First-principles data

Formula	Space group	Case	Method	Remark	Result
Cu3Au-type Ni<sub>3</sub>In	-	+1.2% uniaxial strain along [001]	DFT-r2SCAN	-	net magnetic moment 0.2 μB/atom
beta-tungsten disilicide	-	-	N12	-	lowest optical phonon at the zone centre (negative if imaginary) 139.5 cm⁻¹
CaNiZnAl<sub>2</sub>	I4mm, tetragonal	-	DFT-PBEsol	-	density of states within about 0.2 eV of the Fermi level 0.567 states/eV per atom; shear modulus (Hill average) 31.99 GPa; Young's modulus (Hill average) 84.32 GPa; elastic constant C11 103.5 GPa; elastic constant C12 57.62 GPa; elastic constant C13 65.07 GPa
Cd<sub>2</sub>Mg<sub>3</sub>S<sub>2</sub>Te<sub>3</sub>	R3m, rhombohedral	-	DFT-HSE06	-	calculated band gap 1.5 eV
CdSn<sub>2</sub>Br<sub>6</sub>	C2/m, monoclinic	-	DFT (LDA)	-	hole mass (harmonic mean over directions) 0.547 m_e; highest zone-centre vibration of the computed cell 162.9 cm⁻¹
Pt<sub>5</sub>GaP	P4/mmm, tetragonal	-1.5% uniaxial strain along [110]	DFT-PBEsol	-	lowest optical phonon at the zone centre (negative if imaginary) 61.61 cm⁻¹
CaReF<sub>6</sub>	R-3, rhombohedral	+2% biaxial strain in the (11-20) plane	HSEsol	-	lowest optical phonon at the zone centre (negative if imaginary) 23.17 cm⁻¹
MgPd<sub>2</sub>Cd<sub>3</sub>	P6/mmm, hexagonal	on the lattice of MgPd2Zn3	DFT-PBEsol	-	calculated band gap 0.0 eV
HfV<sub>2</sub>C<sub>3</sub>	P-3m1, trigonal	-	DFT-PBEsol	-	resistivity times mean free path, ρλ (in the basal plane) 13.81 10⁻¹⁶ Ω m²; resistivity times mean free path, ρλ (along c) 16.23 10⁻¹⁶ Ω m²; Poisson's ratio (Hill average) 0.211; longitudinal speed of sound in a polycrystal 8.025 km/s; transverse speed of sound in a polycrystal 4.854 km/s; elastic Debye temperature 745.0 K
MgLiCuSnS<sub>4</sub>	I-4, tetragonal	-	DFT-PBEsol	-	lowest optical phonon at the zone centre (negative if imaginary) 79.74 cm⁻¹
scheelite zirconium germanate	-	+1.5% biaxial strain in the (001) plane	PET-MAD-S 1.6 (machine-learned potential)	-	energy relative to the unstrained cell 6.625 meV/atom; mean in-plane stress, positive in tension 6.617 GPa
Sc<sub>2</sub>AlN<sub>3</sub>	Pmmm, orthorhombic	-	DFT-HSE06	-	density 4.235 g/cm³; mean distance to the nearest neighbour 2.146 Å; lattice constant a 3.075 Å; lattice constant b 4.393 Å; lattice constant c 9.225 Å; mean distance from the Al site to its 6 nearest neighbours 2.154 Å
K<sub>2</sub>NaTa<sub>3</sub>O<sub>9</sub>	P-3m1, trigonal	-	MACE-MPA-0 (machine-learned potential)	-	formation energy -2.8 eV/atom
L12 NiAu3	Pm-3m	-	WC	-	calculated band gap 0.0 eV
Na<sub>2</sub>MgSiS<sub>4</sub>	I-42m, tetragonal	-	DFT-PBEsol	-	mean electronic relative permittivity 4.781; long-wavelength refractive index (mean over directions) 2.187; birefringence (extraordinary less ordinary index) 0.108
WMoPt<sub>2</sub>	Pmmm, orthorhombic	on the lattice of WMoRh2	DFT-HSE06	doubtful	mean Fermi velocity 4.424 10⁵ m/s
Sr<sub>4</sub>MgAsP<sub>7</sub>	Cm, monoclinic	-	DFT-r2SCAN	-	mean electron effective mass 0.45 m_e
YPd2Cd	P63/mmc	at 9 GPa	DFT-PBEsol	-	density of states within about 0.2 eV of the Fermi level 0.474 states/eV per atom
ZrNbCN	Pmma, orthorhombic	-	OFR2	-	volume 12 Å³/atom
W8NbMo	P-1	-3% biaxial strain in the (001) plane	DFT-PBEsol	-	density of states within about 0.2 eV of the Fermi level 0.451 states/eV per atom; energy relative to the unstrained cell 51.12 meV/atom; mean in-plane stress, positive in tension -17.92 GPa
ScCdGa	P-6m2, hexagonal	-	DFT-HSE06	without LO-TO splitting	highest zone-center phonon frequency 204 cm-1
Rb<sub>3</sub>LaCl<sub>6</sub>	R-3, rhombohedral	-	optPBE-vdW	without LO-TO splitting	highest zone-center phonon frequency 249 cm-1
ScInGaN<sub>3</sub>	P3m1, trigonal	-	DFT-PBEsol	-	calculated smallest direct gap 1.770 eV
InB<sub>4</sub>P<sub>3</sub>As<sub>2</sub>	I-4m2, tetragonal	-	PET-MAD-S 1.6 (machine-learned potential)	-	volume 15 Å³/atom